First-principles data

DFT-r2SCAN predicts that Ca3Ni2Ga3 (C2/m) has a formation energy of -0.44 eV/atom.